Simulation summary

## rhombohedral SnMo3Nb3Ge (R3)
PBEsol results
formation energy per atom: -0.25 eV per atom

## tetragonal Sn7Ir2Ca (I4/mmm)
HSE06 results
N(E) within ~0.2 eV of E_F: 0.319 states/eV per atom

## rhombohedral Mo3W4 (R-3m)
HSE06 results
computed band-gap energy: 0.00 eV

## AlTi4N3 MAX phase, +2.4% biaxial strain in the (0001) plane
PBEsol results
computed band-gap energy: 0.00 eV
measured: unstrained AlTi4N3 (P63/mmc): band gap = 0 eV (a metal, no gap)

## YbAsO4 (I41/amd)
HSE06+BSE results
binding energy of the first direct exciton: 0.770 eV
n(589 nm) with excitonic effects: 1.906

## tetragonal Ag2Au5Fe (I4/mmm)
PBEsol results
total magnetic moment per atom: 0.41 Bohr magnetons per atom

## Ca2RuZnO6 (I4/m)
WC results
total magnetic moment per atom: 0.20 Bohr magnetons per atom

## rhombohedral PbGa2BaO6 (R-3)
r2SCAN+D3(BJ) results
computed band-gap energy: 2.82 eV